Task: estimate the HSE06@PBE result for a (001) film of ZrGeO4 (about 11 Å thick).
Answer: calculated direct band gap 5.618 eV

Measurements on In0.5Ga0.5As (alloy, F-43m) find a band gap of 0.81 eV.
Q: What does hybrid DFT (HSE06) give for ordered In₀.₅Ga₀.₅As (P3m1, trigonal)?
A: The calculated electronic band gap is 0.19 eV.

Task: estimate the DFT (r2SCAN) result for ordered Hf₀.₅Ti₀.₅Si₂ (Amm2, orthorhombic).
Answer: formation energy from the elements -0.55 eV atom⁻¹

Q: What does DFT (r2SCAN) give for ScAlO₃ (scandium aluminate) (C2/m, monoclinic)?
A: The calculated direct band gap is 4.617 eV.

Task: estimate the DFT-PBEsol result for R8 germanium(112̄0) surface (11.1 Å thick hydrogen-passivated film).
Answer: ionization potential 4.24 eV

Task: estimate the DFT (r2SCAN) result for ordered Mg₀.₅Zn₀.₅O(010) surface (C2/m, monoclinic) (d_slab = 4.5 Å).
Answer: surface formation energy 2.21 J/m^2

Q: What does DFT (r2SCAN) give for a Ti-on-Cr substitution (Ti_{Cr}) in Cr2 Cu1 Se4 (I4₁/amd, tetragonal) (sublattice concentration 1/8)?
A: The DOS within ~0.4 eV of E_F is 0.260 states/eV per atom, the spin polarization ratio near the Fermi energy is 50.21 %, the net magnetic moment of the simulation cell (spin only) is 18.87 Bohr magnetons and the largest local magnetic moment (spin contribution) is 2.764 Bohr magnetons.

Q: What does SevenNet-l3i5 (machine-learned potential) give for Hg2 Mg1 Te3 (I4̄m2, tetragonal)?
A: The bulk modulus B is 34 GPa.

Q: What does MEAM (force field) give for Cu4 Pt1(101̄1) surface (R3̄m, rhombohedral) (d_slab = 4.5 Å)?
A: The surface formation energy is 1.41 J/m^2.

Q: What does DFT-PBEsol give for a neutral Co-on-Si antisite defect (Co_{Si}) in Co1 O4 Si1 Zn1 (Imma, orthorhombic) (28 atoms per supercell)?
A: The average outward relaxation of the first-neighbor shell around the defect is 0.096 Å and the largest host-atom relaxation distance is 0.136 Å.

Experiment gives bulk AlP (F-43m) a band gap of 2.45 eV (300 K).
Q: What does HSE06@PBE give for the (11-20) surface of wurtzite AlP (P63mc) (7.7 Å film)?
A: The calculated electronic band gap is 2.63 eV.

Q: What does DFT (LDA) give for Cd2 S3 Se4 Te3 Zn8 (Pm, monoclinic)?
A: The hole effective mass (harmonic mean over directions) is 0.327 mₑ and the energy of mixing ΔE_mix (reference states: CdZn₄S₃Se₂ and CdZn₄Te₃Se₂, both in space group Cm) is 7.842 meV/atom.

Q: What does vdW-DF-C09 give for a neutral O vacancy (next to 3 Si) in SnSi3O8 (Cmmm) (24-atom cell, from the pure elements)?
A: The formation energy E_f is 6.51 eV.

Q: What does DFT (r2SCAN) give for a (0001) film of Ba3GaN3 (about 8 Å thick (on the ordered crystal's own axes))?
A: The conduction band minimum below the vacuum level is 2.07 eV.

Q: What does DFT-PBE give for L10 PtZn(110) surface (d_slab = 10.2 Å)?
A: The work function Φ is 4.66 eV.

Task: estimate the DFT (r2SCAN) result for As2 Cu1 Y1(100) surface (P4/nmm, tetragonal) (d_slab = 3.9 Å).
Answer: work function Φ 4.39 eV